Compound, Space group, Theory, Result
AlAgP2S6, Fdd2, DFT (r2SCAN), stiffness matrix element C44 21.7 GPa; stiffness matrix element C55 7.9 GPa; stiffness matrix element C66 20.1 GPa
maxwellite-type NaFeSO4F, -, hybrid DFT (HSE06), optical permittivity ε_opt 2.48; refractive index 1.57; birefringence δ 0.032; reflectance in the transparent region below the gap 0.050; electronic polarizability α_e 7.54 Å³ per formula unit